First-principles data

We ran r2SCAN+rVV10 on cubic V₃Ge(100) on a cubic V₃Si(100) substrate and found that its work of separation is 5.76 J/m², its shortest distance across is 2.34 Å and its contact potential is -0.693 eV. When cubic BaNbO₃(110) on a rhombohedral PtCoO₂(011̄2) substrate is calculated with r2SCAN+rVV10, the work of separation is 1.50 J/m², the shortest distance across is 1.86 Å and the contact potential is -1.92 eV. When P63/mmc Cr2AlC(10-10) on P63/mmc RhTe(10-10) is calculated with r2SCAN+rVV10, the work of separation is 1.26 J/m², the shortest distance across is 2.41 Å and the contact potential is -0.366 eV. We ran r2SCAN+rVV10 on rhombohedral Sb(0001) on a cubic MgO(100) substrate (remark: this method failed a lab check: work of separation) and found that its work of separation is 0.323 J/m². We ran r2SCAN+rVV10 on the Ga(010)–B-type pentoxide-type Ta₂O₅(111) interface (remark: this method failed a lab check: a work of adhesion's change between two substrates) and found that its work of separation is 0.780 J/m², its work of adhesion (at most twice the metal's surface energy) is 0.777 J/m² and its contact angle is 114 degrees. When rhombohedral Bi(0001) on a cubic BaF₂(111) substrate, fit 2 is calculated with r2SCAN+rVV10 (remark: this method failed a lab check: work of separation), the work of separation is 0.227 J/m². When orthorhombic YCuS₂(100) on a cubic ZnS(110) substrate is calculated with r2SCAN+rVV10, the work of separation is 0.285 J/m², the shortest distance across is 2.32 Å and the interface dipole is -0.0540 eV. We ran r2SCAN+rVV10 on the Tl(0001)–fluorite-type PbF₂(110) interface (remark: this method failed a lab check: a work of adhesion's change between two substrates) and found that its work of separation is 0.360 J/m², its work of adhesion (at most twice the metal's surface energy) is 0.363 J/m² and its contact angle is 103 degrees. When the Os(0001)–N-ended ε-Fe2N-type Ta₂N(112̄1) interface is calculated with r2SCAN+rVV10, the work of separation is 3.47 J/m², the work of adhesion (at most twice the metal's surface energy) is 3.47 J/m², the contact angle is 92.7 degrees and the spacing is 1.62 Å. When Rh(111) on La2SiO5(100) (X1 oxyorthosilicate structure) is calculated with r2SCAN+rVV10 (remark: this method failed a lab check: a work of adhesion's change between two substrates), the work of separation is 1.18 J/m², the work of adhesion (at most twice the metal's surface energy) is 1.18 J/m² and the contact angle is 124 degrees. We ran r2SCAN+rVV10 on cubic NdTe(100) on a cubic LaS(100) substrate and found that its work of separation is 0.655 J/m², its shortest distance across is 3.29 Å and its contact potential is 1.35 eV. When cubic Na₂S(111) on a cubic CdTe(111)B substrate, fit 2 is calculated with r2SCAN+rVV10, the work of separation is 0.685 J/m², the shortest distance across is 2.64 Å and the interface dipole is -1.97 eV. When the Ru(0001)–andalusite-type Al₂SiO₅(101) interface is calculated with r2SCAN+rVV10 (remark: this method failed a lab check: a work of adhesion's change between two substrates), the work of separation is 1.15 J/m², the work of adhesion (at most twice the metal's surface energy) is 1.15 J/m² and the contact angle is 130 degrees. When orthorhombic ScGe₂(010) on a cubic Pt(100) substrate is calculated with r2SCAN+rVV10, the work of separation is 4.75 J/m², the shortest distance across is 2.54 Å and the contact potential is -0.744 eV. We ran r2SCAN+rVV10 on cubic LaAlO₃(110) on a cubic BN(110) substrate and found that its work of separation is 1.62 J/m², its shortest distance across is 1.53 Å and its interface dipole is -2.02 eV. We ran r2SCAN+rVV10 on R-3m RbDyO2(10-14) on I-42d CuGaS2(110) and found that its work of separation is 0.755 J/m², its shortest distance across is 1.82 Å and its interface dipole is -2.23 eV. When cubic GaP(110) on a rhombohedral CuRhO₂(101̄4) substrate is calculated with r2SCAN+rVV10, the work of separation is 1.31 J/m², the shortest distance across is 1.61 Å and the interface dipole is -0.640 eV. When cubic LaSb(100) on a W(110) [Im3̄m] substrate is calculated with r2SCAN+rVV10, the work of separation is 2.31 J/m², the shortest distance across is 2.69 Å and the contact potential is -1.18 eV. When cubic NaCl(100) on a hexagonal SrP(101̄0) substrate is calculated with r2SCAN+rVV10, the work of separation is 0.580 J/m², the shortest distance across is 2.74 Å and the interface dipole is -0.804 eV. When hexagonal Hf₂S(0001) on a cubic TiN(100) substrate is calculated with r2SCAN+rVV10, the work of separation is 3.25 J/m², the shortest distance across is 2.22 Å and the contact potential is 1.55 eV. When Fm-3m YN(100) on P42/mnm SnO2(100) is calculated with r2SCAN+rVV10, the work of separation is 0.931 J/m², the shortest distance across is 2.46 Å and the interface dipole is -2.26 eV. When orthorhombic Ag₃Sn(001) on a cubic Sc₃InN(100) substrate is calculated with r2SCAN+rVV10, the work of separation is 2.10 J/m², the shortest distance across is 2.62 Å and the contact potential is 0.996 eV. We ran r2SCAN+rVV10 on cubic SrO(100) on a tetragonal AlInP₂(001) [zincblende (100)] substrate and found that its work of separation is 0.862 J/m², its shortest distance across is 2.18 Å and its interface dipole is -2.41 eV. When Pnma YScO3(001) on Pnma Sb2S3(100) is calculated with r2SCAN+rVV10, the work of separation is 0.476 J/m², the shortest distance across is 2.14 Å and the interface dipole is -0.503 eV.